Calculated properties

rhombohedral LaAlO3 (space group R-3c), Mg on Al's site next to a vacancy of O, in its lowest form at each charge by r2SCAN (remark: rough, as the host's stress is far from linear; not checked against measurements) => pressure coefficient of ε(0/-1) − EV 2 meV/GPa, linear pressure coefficient of E_CBM − ε(0/-1) -8 meV/GPa